Within r2SCAN meta-GGA, V3KO8 (P2_1/m) is found to have an E_f of -2.52 eV per atom.